DFT results

HSE06-D3(BJ)//r²SCAN+rVV10 gives the reaction O-H* + Si(nPr)(OMe)3 → O-Si(nPr)(OMe)2* + MeOH (Si(nPr)(OMe)3 = trimethoxy(propyl)silane) on methylated amorphous SiO2 as a model for SiOCH, with 2.8 Si–CH3 nm⁻² and 1.4 OH nm⁻² (in-plane cell area 1.45 nm²) (remark: not checked against measurements; one patch of a glass that a learned potential made; the slab may have a lower form) a ΔE, separated reactants → adsorbed products of -1.18 eV, a ΔE_rxn (separated reactants → separated products) of -0.85 eV and a byproduct desorption energy, E_des of 0.33 eV.
rev-vdW-DF2//r²SCAN+rVV10 gives the reaction [C4H9S]* + TaCl5 → Cl* + [C4H9S]TaCl4 at a full inhibitor layer of butanethiol (bound by BuSH → C4H9S* + ½ H2; 5.9 per nm²) on bare Mo(110) (1.54 nm² cell) (remark: not checked against measurements) a ΔE, separated reactants → adsorbed products of 1.15 eV.
r²SCAN+rVV10//rev-vdW-DF2 predicts that the reaction AlHCl2* → AlCl2* + H* on Al-terminated Al3Ti(110) (remark: this method puts whole depositions too far uphill) has a reaction energy for separately adsorbed reactants and products of 0.05 eV.
rev-vdW-DF2 predicts that the surface reaction SiCl2CH3_ads → CH3_ads + SiCl2_ads at the Co/Si-terminated (100) surface of CoSi (remark: not checked against measurements) has a reaction energy for separately adsorbed reactants and products of 0.40 eV.
r²SCAN+rVV10 gives the reaction Hf(OtBu)4 → C16H35HfO4* + H* (by C-H scission; Hf(OtBu)4 = tetrakis(tert-butoxo)hafnium) at a full inhibitor layer of ethanol (bound by EtOH → C2H5O* + ½ H2; 6.7 per nm²), less one molecule per cell, on bare W(110) (1.48 nm² cell) (remark: not checked against measurements; the inhibitors move aside, over an unknown barrier; the reference layer relaxed to a lower form) a ΔE, separated reactants → adsorbed products of 0.24 eV.
r²SCAN+rVV10//rev-vdW-DF2 predicts that the reaction Si2H6* → SiH3SiH2* + H* on Ru(0001) precovered with 11.8 Si per nm² (1.02 nm² cell) (remark: not checked against measurements; the surface itself rearranges; the layer rearranges into a lower form than its reference; the layer has a lower arrangement that the search missed) has a reaction energy for separately adsorbed reactants and products of -1.85 eV.
RPBE//r²SCAN+rVV10 predicts that the reaction Cl* + H* → HCl(g) (recombinative desorption) at neighbouring atoms of two dimers in one row (Ge-Cl and Ge-H) on otherwise clean 2×1 surface of fully strained Si0.5Ge0.5(001) on Si, in-plane strain −2.0% (in-plane supercell area 2.36 nm²) (remark: not checked against measurements; one random arrangement of the alloy) has a ΔE_rxn (separated products) of 1.07 eV, a ΔE_rxn (adsorbed products, before desorption) of 1.01 eV and an E_des (product) of 0.06 eV.
r²SCAN on r²SCAN+rVV10 geometries gives the reaction Si-O + HCl → Si-Cl + H-O of one molecule with one Si-O bond in amorphous carbon-doped silicon oxide (SiCOH) with a methyl/Si molar ratio of one third (represented by Si30C10O55H30) (r(Si–O) = 1.63 Å, θ(Si–O–Si) = 151°, one bond selected for low E_product, attacked Si CN = 3 (O) + 1 (C), leaving O CN = 2 (Si)) (remark: the same calculation in r2SCAN+rVV10 missed its lab check on reaction energies; the glass is a bond-switching model) a net reaction energy E_rxn (reference: molecule in vacuum and empty glass matrix, negative values favorable) of -0.22 eV.